PBEsol ΔSCF on r2SCAN+rVV10 geometries gives a surface Ru atom (bonded to 6 Al and 4 Ru, and to O of the adsorbate; 0.1 Å above the adsorbate-free surface's top heavy atom; one of 4 alike) beside intact adsorbed RuO4 on pristine RuAl (110) facet (adsorption density 1.00 nm⁻²) (remark: its lab check passed, but had no case like this; partly dissociated, with a bond stretched by over 18%; at best metastable, as a reacted form is lower) a XPS chemical shift of Ru 3d5/2 from the substrate component of 0.26 eV.